Formula & System & Functional & Remark & Oxygen-17 quadrupolar coupling C_Q [MHz] & Quadrupolar asymmetry \\
\hline
amorphous InGaZnO4 of low density (4.75 g/cm³) & O atom (of a hydroxyl; neighbours Ga at 1.82 Å (which has 4 O), In at 2.24 Å (6 O); H at 1.006 Å; 1.01 Å from the defect) at interstitial H (charge -1; as a hydroxyl; nearest metals Ga at 2.4 Å, In at 2.5 Å, In at 2.6 Å, In at 2.8 Å and Ga at 3.0 Å) & r²SCAN & such values missed their lab check; a learned potential made the glass; it may ionize in a larger cell; metals trap two of the electrons, and in HSE06 such forms are almost never as stable as charge +1 & 5.41 & 0.77 \\